First-principles data

Calculations on Mo_Ti at the (111) CTB with a cation twin plane in cubic TiN (Fm-3m) with PBEsol on r2SCAN geometries (remark: not checked against measurements; the reference site may not be converged) yield a ΔE_seg (site adjacent to the fault plane, nearest position, negative = segregation favored) of -0.481 eV.

With r2SCAN, we obtain for Be_Zn in rhombohedral GaInZnO4 (R3m) a Q_Bader(Be), q = +3 of 1.76 e and a Q_Bader(Be), q = 0 of 1.77 e.

Calculations on the reaction Si-O + H2 → Si-H + H-O of one molecule with one Si-O bond in silicon oxycarbide (amorphous, 9 at% C, 0 at% H, model formula Si42C10O64) (for one representative 1.61 Å Si–O bond, attacked Si coordinated by 4 O, leaving O by 2 Si, Si–O–Si angle 121°) with rev-vdW-DF2 on r2SCAN+rVV10 geometries (remark: the same calculation in r2SCAN+rVV10 missed its lab check on reaction energies; the glass is a bond-switching model; the attacked bond doesn't fully break) yield a reaction energy relative to the gas-phase molecule and the pristine glass (negative = exothermic) of 1.62 eV.

With r2SCAN on HSE06 geometries, we obtain for La on Zr's site in monoclinic ZrO2 (P21/c) (charge +2, spin 3/2, about C1 symmetry, nucleus: Zr with 7 O at 2.01 to 2.35 Å, 6.66 Å from the atom with the most spin) (remark: a lower, rearranged state exists; the isotropic part lacks core polarization; in a test radical the isotropic part was over 25% off the all-electron value) an axial hyperfine parameter b of ⁹¹Zr (defined by A∥ = a + 2b) of -0.47 MHz.

With PBE0-D3(BJ), we obtain for the gas-phase reaction GaH2(NHMe) → GaH2 + NHMe a Ga-N bond distance to the departing ligand in the reactant complex of 1.805 Å, a total Wiberg-Mayer bond order to the leaving ligand of 1.11, a relaxed force constant (1/compliance constant) of the scissile bond of 383 N/m, an atoms-in-molecules (AIM) charge on the leaving ligand in the reactant of -0.53 e and a De to unrelaxed fragments of 372 kJ mol⁻¹.

With harmonic transition-state theory on RPBE//rev-vdW-DF2, we obtain for the reaction Rh(MeCp)* + O* → Rh(cyclo[C(CH2)CHCHCHCH])* + OH* on Rh(211) a log10(kf/s⁻¹) at 200 °C, per site at unit coverages of -1.7, a log10(kf/s⁻¹) at 300 °C, per site at unit coverages of 0.8, a log10(kf/s⁻¹) at 400 °C, per site at unit coverages of 2.6 and a log10 of the reverse reaction rate per site in s⁻¹ at unit coverages and 300 °C of -1.0.

With scalar-relativistic LDA, we obtain for an isolated pair of neutral In and Tl atoms (lowest electronic state found, head-on collision, by centre-of-mass energy) (remark: not checked against measurements; lacks spin-orbit coupling, which matters here) an internuclear separation at closest approach for E = 1 eV of 2.107 Å, an internuclear separation at closest approach for E = 3 eV of 1.991 Å, an internuclear separation at closest approach for E = 10 eV of 1.785 Å, an internuclear separation at closest approach for E = 30 eV of 1.552 Å and an internuclear separation at closest approach for E = 100 eV of 1.279 Å.

Calculations on Cl_C in 4H-SiC (P63mc) (4H phase, 1×10²⁰ cm⁻³ defects on C h sites, charge state +3, without free-carrier scattering) with PBEsol (partly with r2SCAN force constants) + T-matrix and Boltzmann transport (remark: the same calculation in r2SCAN missed its lab check on dopants that give free carriers; the defect's scattering is probably a little low; from a small supercell, whose images affect the defect strongly) yield an average inverse relaxation time for phonon-defect scattering at 2 THz (force-constant change ΔK only) of 0.16 ns⁻¹, an average inverse relaxation time for phonon-defect scattering at 3 THz (force-constant change ΔK only) of 0.89 ns⁻¹, an average inverse relaxation time for phonon-defect scattering at 4 THz (force-constant change ΔK only) of 3.2 ns⁻¹, an average inverse relaxation time for phonon-defect scattering at 6 THz (force-constant change ΔK only) of 41 ns⁻¹, an average inverse relaxation time for phonon-defect scattering at 8 THz (force-constant change ΔK only) of 140 ns⁻¹ and an average inverse relaxation time for phonon-defect scattering at 12 THz (force-constant change ΔK only) of 85 ns⁻¹.

With transition-state theory on rev-vdW-DF2//r2SCAN+rVV10, we obtain for the reaction SiH3CH3(g) → SiH2CH3* + H* (dissociative adsorption) at the two atoms of one dimer (bare Si and bare Si) on clean Si(001)-2x1, one subsurface Ga just under the site (2.36 nm² supercell) (remark: r2SCAN+rVV10 missed its lab check on barriers) a log10(rate/s⁻¹) per free site from the gas at 1 Torr, 400 °C of 2.1, a log10(rate/s⁻¹) per free site from the gas at 1 Torr, 600 °C of 2.1, a log10(rate/s⁻¹) per free site from the gas at 1 Torr, 800 °C of 2.1, a log10(rate/s⁻¹) per free site from the gas at 1 Torr, 1000 °C of 2.1, a log10 k_ads→TS (k in s⁻¹) at 400 °C of 9.1 and a log10 k_ads→TS (k in s⁻¹) at 600 °C of 9.8.

With transition-state theory on rev-vdW-DF2, we obtain for a single Si adatom on clean tetragonal W2N(001) (β-Mo2N structure) (remark: the same calculation in r2SCAN+rVV10 missed its lab check on barriers; the surface is metastable, as it has a lower form) a hopping rate per path in the easiest direction at 25 °C of 1.9e-14 s⁻¹, a hopping rate per path in the easiest direction at 100 °C of 4e-09 s⁻¹, a hopping rate per path in the easiest direction at 250 °C of 0.0049 s⁻¹ and a hopping rate per path in the easiest direction at 400 °C of 11 s⁻¹.

With RPBE on rescaled r2SCAN geometries, we obtain for a freestanding [100]-oriented nanowire, 1.2 nm in diameter, of cubic AlPt (P213) (38-atom Al19Pt19 repeat unit) (remark: this method missed its lab check on elements' work functions) a work function of 4.60 eV.

Calculations on an O atom (bonded to 1 In and 2 Ga; 2.58 Å from the defect) at an O vacancy holding two H (charge +2; as one H on metal and a hydroxyl; the missing O was bonded to 3 In and 1 Ga; nearest metals In at 2.1 Å, Ga at 2.1 Å, In at 2.4 Å, In at 2.6 Å and In at 3.3 Å) in amorphous In-Ga-O with In:Ga = 2:1 with r2SCAN (remark: such values missed their lab check; a learned potential made the glass) yield a ¹⁷O NMR quadrupolar coupling parameter C_Q of 5.25 MHz and an EFG asymmetry parameter η of 0.57.